InZn3AgS5 in P1, triclinic, Te substituting for S (Te_S) (site 5 of 10), on 1 of 20 sublattice sites by HSE06 -> a-axis length 6.482 Å, unit-cell parameter b 6.884 Å, lattice parameter c 10.50 Å, mean distance between the dopant and its 4 nearest neighbours 2.673 Å, change in cell volume per atom 1.823 %
FeLiO3 in P1, triclinic, neutral Fe vacancy (V_Fe) (site 2 of 2), periodic cell with 30 atoms by HISS (remark: not the ground state; doubtful) -> computed maximum bandgap in the neighbourhood of the Fermi energy 2.534 eV, computed occupied-unoccupied gap 2.534 eV, M_tot per cell 10 Bohr magnetons, maximum atom-resolved spin moment 2.696 Bohr magnetons
Pt2CoIrLa6 in R3, rhombohedral, neutral Pt interstitial (Pt_i), periodic cell with 30 atoms by AM05 -> average DOS within approximately ±0.4 eV of the Fermi level 0.760 states/eV per atom
Pb3SSeTe in Imm2, orthorhombic by HSE06 -> computed maximum bandgap in the neighbourhood of the Fermi energy 0.740 eV, computed occupied-unoccupied gap 0.740 eV